Computed values

formula, space group, functional, "E_mix (ref. PtTe2 and PtSe2, both Pnma) [meV atom⁻¹]"
Pt2TeSe3, #26, PET-OMAD-S (machine-learned potential), -4.945